DFT results

1. Bi2CrS6Tl3 (C2/m): r²SCAN+rVV10 electron effective mass along the b axis 0.67 m₀, electron effective mass at 7° from the normal to the ab plane 0.70 m₀, conduction-band effective mass at 7° from the a axis 1.3 m₀
2. O2Rb6Se (C2/m): r²SCAN+rVV10 shifted to the HSE06 gap computed onset–gap separation (E_onset − E_gap) 0.29 eV, direct-transition absorption onset at α = 10 × 10⁴ cm⁻¹ 2.80 eV, direct-transition absorption coefficient α(589 nm) 4.2 per μm, photovoltaic efficiency limit of a 0.5 μm film from direct optical transitions 23.4 %
3. Ba2GaPd6Sn (C2/m): DFT (r2SCAN) average interband contribution to Im(ε) in the 800–2500 nm range 24
4. Cu5InSc12 (Immm): DFT (r2SCAN) (remark: metallic, and in good metals electrons carry most of the heat) B/G ratio 2.01, longitudinal sound velocity 5.34 km/s, shear wave velocity 2.92 km/s, average sound speed v_avg 3.26 km/s, Debye temperature TD 354 K, amorphous limit of the lattice thermal conductivity 0.83 W/mK
5. Y2NiAlO6 (P21/c): r²SCAN+U nearest-neighbour bond length d(Al–O) 1.85 Å, nearest-neighbour bond length d(Ni–O) 1.89 Å, nearest-neighbour bond length d(Y–O) 2.25 Å
6. InSn4 (Immm): DFT (r2SCAN) DOS at EF 0.44 per eV per atom
7. Pt2Si2Sr3 (Immm): DFT (r2SCAN) abs. cross section per particle volume (small sphere in water, 400–700 nm) 25 μm²/μm³, abs. cross section per particle volume (small sphere in water, 700–1350 nm) 4.6 μm²/μm³
8. Hf2PdRh (C2/m): DFT (r2SCAN) imaginary part of the interband dielectric function at 0.5 eV 61, imaginary part of the interband dielectric function at 0.75 eV 44, imaginary part of the interband dielectric function at 1 eV 36, imaginary part of the interband dielectric function at 1.25 eV 28, imaginary part of the interband dielectric function at 1.5 eV 23, imaginary part of the interband dielectric function at 2 eV 19